First-principles data

Within r2SCAN ΔSCF on HSE06 geometries, an added S atom (bonded to 1 O at 1.67 Å, 1 Al at 2.32 Å, 1 Zn at 2.55 Å and 1 In at 2.64 Å; 1.4 Å into the amorphous InGa3Zn2O8 from the interface) at an O vacancy with added S (charge +2; 1.4 Å into the amorphous InGa3Zn2O8 from the interface) in a stack of amorphous Al₂O₃/amorphous InGa₃Zn₂O₈ heterostructure (remark: atoms' shifts narrowly missed their lab check; one small model of the interface; includes a wider rearrangement of the stack; an unsure alignment; atoms move off their sites) is found to have a S 2p3/2 core-level binding energy referenced to the a-InGa₃Zn₂O₈ VBM (calibrated against one experimental line) of 162.20 eV.